Simulation summary

lead(111) deposited on monazite-type lanthanum phosphate (001)
functional: r2SCAN+rVV10
spacing: 2.50 Å

cadmium(0001) deposited on O-terminated delafossite-type PtCoO₂(0001)
functional: r2SCAN+rVV10
spacing: 2.30 Å

cobalt(0001) deposited on olivine-type magnesium orthosilicate (100)
functional: r2SCAN+rVV10
spacing: 2.30 Å

rhenium(0001) deposited on fluorite-type cobalt disilicide (111)
functional: r2SCAN+rVV10
spacing: 2.00 Å

palladium(111) deposited on SnO2-terminated cubic perovskite-type barium stannate (001)
functional: r2SCAN+rVV10
spacing: 2.19 Å

vanadium(110) deposited on rhombohedral perovskite-type lanthanum aluminate (101̄0)
functional: r2SCAN+rVV10
remark: the interface didn't stay intact
spacing: 1.19 Å

nickel(001) deposited on ThH2-type diplatinum silicide (101)
functional: r2SCAN+rVV10
spacing: 1.91 Å

silver(001) deposited on shcherbinaite-type vanadium pentoxide (001)
functional: r2SCAN+rVV10
spacing: 1.72 Å

ruthenium(0001) deposited on molybdenum disilicide-type tungsten disilicide (001)
functional: r2SCAN+rVV10
spacing: 1.89 Å

titanium aluminide (101) deposited on X2 oxyorthosilicate-type yttrium orthosilicate (001)
functional: r2SCAN+rVV10
spacing: 1.41 Å

Co(0001) on TaN-ended TaN(11−21) (ε-TaN structure)
functional: r2SCAN+rVV10
spacing: 1.78 Å

osmium(0001) deposited on TiO2-terminated cubic perovskite-type barium titanate (001)
functional: r2SCAN+rVV10
spacing: 2.06 Å

strontium(111) deposited on TaN-terminated ε-Fe2N-type ditantalum nitride (1̄21̄1)
functional: r2SCAN+rVV10
spacing: 2.78 Å

molybdenum(110) deposited on carbon(0001) (graphite type)
functional: r2SCAN+rVV10
spacing: 2.12 Å

bismuth(0001) deposited on wurtzite-type zinc oxide (112̄0)
functional: r2SCAN+rVV10
spacing: 2.39 Å

cadmium(0001) deposited on lithiophosphate-type lithium phosphate (110)
functional: r2SCAN+rVV10
spacing: 2.80 Å

copper(001) deposited on scheelite-type calcium molybdate (112)
functional: r2SCAN+rVV10
spacing: 1.44 Å

lithium(110) deposited on orthorhombic perovskite-type lanthanum scandate (100)
functional: r2SCAN+rVV10
spacing: 1.44 Å

Fe(110) on Mo2N(101) (anti-anatase structure)
functional: r2SCAN+rVV10
spacing: 1.45 Å

cobalt(0001) deposited on lithiophosphate-type lithium phosphate (110)
functional: r2SCAN+rVV10
spacing: 2.49 Å

Ta(110) on ScN(001) (rock salt structure)
functional: r2SCAN+rVV10
spacing: 1.56 Å

gold(001) deposited on boron nitride (110) (zinc blende type)
functional: r2SCAN+rVV10
spacing: 2.26 Å

CuPd(110) deposited on hafnium oxide (111) (baddeleyite type)
functional: r2SCAN+rVV10
spacing: 1.71 Å

silver(111) deposited on B-type pentoxide-type niobium pentoxide (111)
functional: r2SCAN+rVV10
spacing: 2.03 Å

tungsten(110) deposited on Zr-terminated orthorhombic perovskite-type calcium zirconate (010)
functional: r2SCAN+rVV10
spacing: 2.12 Å

nickel(111) deposited on scheelite-type strontium molybdate (001)
functional: r2SCAN+rVV10
spacing: 1.66 Å

Sn(100) on LaInO3(001) (orthorhombic perovskite structure)
functional: r2SCAN+rVV10
spacing: 2.01 Å

iridium(111) deposited on hafnium oxide (210) (polar orthorhombic hafnia type)
functional: r2SCAN+rVV10
spacing: 2.01 Å

platinum(111) deposited on B-type pentoxide-type tantalum pentoxide (110)
functional: r2SCAN+rVV10
spacing: 2.14 Å

Al3Sc(111) on WO3(010) (monoclinic tungsten trioxide structure)
functional: r2SCAN+rVV10
spacing: 0.91 Å

cobalt(0001) deposited on aluminium diboride-type magnesium diboride (101̄1)
functional: r2SCAN+rVV10
spacing: 1.63 Å

aluminum(111) deposited on rock salt-type potassium chloride (110)
functional: r2SCAN+rVV10
spacing: 2.93 Å